1. PtAgO3 (space group C2/m): r2SCAN average volume per atom 14.8 Å³ per atom
2. Ir2Ru5V (space group Amm2): r2SCAN bulk modulus B0 336 GPa
3. Hf3MgN (0001) (space group P-3m1): r2SCAN specific surface energy 0.78 J/m^2
4. ordered Ge0.2Si0.8C (space group I-4): TASK computed E_gap 2.11 eV
5. Al3Rh4Mo23 (space group P4/nmm): r2SCAN average volume per atom 15.2 Å³ per atom
6. Hf9Zn8N18 (space group P3m1): r2SCAN density ρ 9.12 g/cm³, E_compound − E_competing phases 111 meV atom⁻¹, E_coh per atom 5.52 eV per atom, DOS at the Fermi level 0.36 per eV per atom
7. RhSeCl (space group R3m): r2SCAN+rVV10 density ρ 5.78 g/cm³, E_compound − E_competing phases -52 meV atom⁻¹, E_coh per atom 4.04 eV per atom
8. Au2Mg (1 0 3) (space group I4/mmm): r2SCAN workfunction 4.39 eV
9. BeZnTe2 (space group I-42d), carriers: holes: a thermal average over PBEsol's bands (fitted to HSE06's, with spin-orbit coupling) hole transport effective mass m*σ from HSE06 bands 0.440 m₀
10. PtTe6 (space group R-3): r2SCAN+rVV10 bulk modulus B0 62 GPa
11. MgGaAlON2 (space group Cmc21): r2SCAN shear modulus μ 86 GPa, Young's modulus E 218 GPa
12. Cd2SeS (space group I41/amd): r2SCAN+rVV10 bulk modulus B0 79 GPa
13. Pb4Au3NiSc4 (space group P-43m): r2SCAN net magnetic moment μ 0.00 μB/atom
14. ZrNbRh6 (space group P63/mmc): r2SCAN average volume per atom 14.8 Å³ per atom
15. ReTa3 (space group Fm-3m), H_i: r2SCAN H binding energy (one added atom) 0.01 eV, ΔV_rel(H_i) 3.2 Å3, net cell magnetic moment change ΔM for one added H atom 0.00 μ_B
16. Ba4Ce4O13 (space group Pm): r2SCAN average volume per atom 16.7 Å³ per atom